Simulation summary

[PBEsol] monoclinic Sr2SeSO2 (space group Cc), biaxial ε∥ = +2%, (001) plane: longest S bond length in the first coordination shell = 1.711 Å, εzz (z normal to the (001) plane) = -1.736 %
[PBE] orthorhombic ordered Sn0.25Ge0.75S0.5Se0.5 (space group Imm2), under 0.5 GPa pressure: longest S bond length in the first coordination shell = 2.468 Å, relative volume variation = -2.780 %
[r2SCAN] monoclinic ordered PbS0.9Se0.1 (space group C2/m), uniaxially strained by +1.5% along [001]: longest S bond length in the first coordination shell = 3.021 Å, average strain perpendicular to the loading direction = -0.459 %
[r2SCAN] monoclinic ordered Mg0.25Zn0.75S0.25Se0.75 (space group Pm), biaxial ε∥ = +1%, (001) plane: longest S bond length in the first coordination shell = 2.473 Å, εzz (z normal to the (001) plane) = -1.327 %